DFT results

At the harmonic transition-state theory on optB88-vdW//rev-vdW-DF2 level, Rh(C2H4)2(acac)(ads) → Rh(C2H4)2(ads) + acac(ads) on Rh(211) (acac: acetylacetonate) (remark: the same calculation in rev-vdW-DF2 missed its lab check on barriers; a pose with a barely broken bond is lower) shows a 300 °C reverse rate constant per site at unit coverages, log10(k/s⁻¹) of -2.5.
At the harmonic transition-state theory on RPBE//rev-vdW-DF2 level, *NH3 → *NH2 + *H on NH*-precovered Mo(110), 7.1 NH* nm⁻² (1.12 nm² cell) (remark: the layer has a lower arrangement that the search missed; counts from the reactant's rearranged layer; the search may have missed a lower arrangement of the layer) shows a 300 °C reverse rate constant per site at unit coverages, log10(k/s⁻¹) of 1.1.
According to harmonic transition-state theory on r2SCAN+rVV10//rev-vdW-DF2, the reaction Si3H8* + Cl* → SiH3SiH2SiH2* + HCl* on Si-terminated hexagonal MoSi2(10-11) (remark: the same calculation in rev-vdW-DF2 missed its lab check on barriers; a bond is so stretched that an adsorbate may be little more than its pieces; a lower path, on which other bonds change too, may exist) has a 300 °C reverse rate constant per site at unit coverages, log10(k/s⁻¹) of -0.7.
At the harmonic transition-state theory on RPBE//rev-vdW-DF2 level, the reaction Ru(CH2CHCH2)2(cod)* → Ru(CH2CHCH2)(CH2CHCH)(cod)* + H* on Ru(0001) (cod: 1,5-cyclooctadiene) (remark: it probably has a faster way to split) shows a 300 °C reverse rate constant per site at unit coverages, log10(k/s⁻¹) of -1.7 and a log10 of the reaction probability per incident gas molecule at 300 °C of -9.6.
At the harmonic transition-state theory on rev-vdW-DF2 level, the reaction TiCpCl3* + H* → TiCl3* + CpH* on Si-terminated C49-TiSi2(021) (axes a < c < b) (remark: this method missed its lab check on barriers; the surface itself rearranges; only an estimate, as no saddle converged) shows a 300 °C reverse rate constant per site at unit coverages, log10(k/s⁻¹) of -0.1.